First-principles data

According to r²SCAN, CaGe2Pt2 in P4/nmm has an average QTAIM atomic volume of Ca of 13.6 Å3, an average QTAIM atomic volume of Pt of 24.1 Å3 and an average QTAIM atomic volume of Ge of 16.1 Å3. At the r²SCAN level, La2MgPd3Zn4 in P-4m2 shows an average QTAIM atomic volume of La of 22.7 Å3, an average QTAIM atomic volume of Mg of 7.0 Å3, an average QTAIM atomic volume of Pd of 24.3 Å3 and an average QTAIM atomic volume of Zn of 18.4 Å3. According to r²SCAN, Br2C3Ca3 in Cmcm has an average QTAIM atomic volume of Ca of 13.6 Å3, an average QTAIM atomic volume of C of 17.4 Å3 and an average QTAIM atomic volume of Br of 33.1 Å3. At the r2SCAN+U level, BiCoO6Rh in P312 shows an average QTAIM atomic volume of Bi of 15.2 Å3, an average QTAIM atomic volume of Co of 6.9 Å3, an average QTAIM atomic volume of Rh of 10.2 Å3 and an average QTAIM atomic volume of O of 11.5 Å3. According to r2SCAN+rVV10, Bi4S7Y in Cm has an average QTAIM atomic volume of Y of 14.7 Å3, an average QTAIM atomic volume of Bi of 23.5 Å3 and an average QTAIM atomic volume of S of 28.4 Å3. According to r2SCAN+U+rVV10, francisite-type BiCu3IO8Se2 has an average QTAIM atomic volume of Bi of 18.0 Å3, an average QTAIM atomic volume of Cu of 10.2 Å3, an average QTAIM atomic volume of Se of 15.8 Å3, an average QTAIM atomic volume of I of 40.3 Å3 and an average QTAIM atomic volume of O of 13.2 Å3. At the r²SCAN level, Mg2Pd9Te in P4/mmm shows an average QTAIM atomic volume of Mg of 5.4 Å3, an average QTAIM atomic volume of Pd of 17.6 Å3 and an average QTAIM atomic volume of Te of 18.4 Å3. At the r²SCAN level, AgIrZn6 in Pmm2 shows an average QTAIM atomic volume of Ir of 20.4 Å3, an average QTAIM atomic volume of Ag of 17.5 Å3 and an average QTAIM atomic volume of Zn of 12.6 Å3. According to r²SCAN, YRu2Al2B in P4/mmm has an average QTAIM atomic volume of Y of 15.8 Å3, an average QTAIM atomic volume of Ru of 22.7 Å3, an average QTAIM atomic volume of Al of 12.2 Å3 and an average QTAIM atomic volume of B of 9.2 Å3. According to r²SCAN, NiPdY in Imma has an average QTAIM atomic volume of Y of 15.1 Å3, an average QTAIM atomic volume of Ni of 15.5 Å3 and an average QTAIM atomic volume of Pd of 20.1 Å3. At the r2SCAN+rVV10 level, C6H5N3O3 in P21/c shows an average QTAIM atomic volume of C of 10.2 Å3, an average QTAIM atomic volume of H of 4.4 Å3, an average QTAIM atomic volume of O of 15.7 Å3 and an average QTAIM atomic volume of N of 13.7 Å3. At the r²SCAN level, Mg3Rh2 in I4/mmm shows an average QTAIM atomic volume of Mg of 6.0 Å3 and an average QTAIM atomic volume of Rh of 30.8 Å3. According to r2SCAN+U, F6FeZr in Immm has an average QTAIM atomic volume of Fe of 9.6 Å3, an average QTAIM atomic volume of Zr of 9.9 Å3 and an average QTAIM atomic volume of F of 16.6 Å3. At the r2SCAN+rVV10 level, Cs2Er2S6U in C2/m shows an average QTAIM atomic volume of Cs of 37.1 Å3, an average QTAIM atomic volume of Er of 14.9 Å3, an average QTAIM atomic volume of U of 19.6 Å3 and an average QTAIM atomic volume of S of 32.7 Å3. At the r2SCAN+rVV10 level, BaNiScSe3 in P-1 shows an average QTAIM atomic volume of Ba of 26.6 Å3, an average QTAIM atomic volume of Ni of 13.4 Å3, an average QTAIM atomic volume of Sc of 10.8 Å3 and an average QTAIM atomic volume of Se of 32.1 Å3. At the r2SCAN+rVV10 level, Ge3Te2Se in P-3m1 shows an average QTAIM atomic volume of Ge of 19.2 Å3, an average QTAIM atomic volume of Te of 31.7 Å3 and an average QTAIM atomic volume of Se of 26.5 Å3. According to r²SCAN, MgIrPtB in Amm2 has an average QTAIM atomic volume of Mg of 5.3 Å3, an average QTAIM atomic volume of Ir of 19.8 Å3, an average QTAIM atomic volume of Pt of 21.3 Å3 and an average QTAIM atomic volume of B of 6.2 Å3. At the r²SCAN level, EuLaPd2 in Amm2 shows an average QTAIM atomic volume of La of 23.8 Å3, an average QTAIM atomic volume of Eu of 21.0 Å3 and an average QTAIM atomic volume of Pd of 28.1 Å3. According to r²SCAN, C5Hf5Ti in C2/m has an average QTAIM atomic volume of Hf of 13.3 Å3, an average QTAIM atomic volume of Ti of 8.6 Å3 and an average QTAIM atomic volume of C of 14.0 Å3. According to r2SCAN+rVV10, C3H4LiN7O in P-1 has an average QTAIM atomic volume of Li of 3.2 Å3, an average QTAIM atomic volume of C of 7.2 Å3, an average QTAIM atomic volume of O of 20.1 Å3, an average QTAIM atomic volume of N of 13.5 Å3 and an average QTAIM atomic volume of H of 3.3 Å3. According to r2SCAN+rVV10, Zr5P2Se4 in R-3m has an average QTAIM atomic volume of Zr of 14.1 Å3, an average QTAIM atomic volume of P of 23.0 Å3 and an average QTAIM atomic volume of Se of 28.1 Å3. At the r2SCAN+rVV10 level, La6S4Sn in Cmcm shows an average QTAIM atomic volume of La of 25.4 Å3, an average QTAIM atomic volume of Sn of 45.3 Å3 and an average QTAIM atomic volume of S of 27.9 Å3. At the r²SCAN level, Tb3Ni6Ga2 in Im-3m shows an average QTAIM atomic volume of Tb of 18.2 Å3, an average QTAIM atomic volume of Ni of 14.0 Å3 and an average QTAIM atomic volume of Ga of 16.8 Å3. According to r²SCAN, InMg9Sn2 in P4/mmm has an average QTAIM atomic volume of Mg of 10.4 Å3, an average QTAIM atomic volume of In of 56.7 Å3 and an average QTAIM atomic volume of Sn of 57.5 Å3.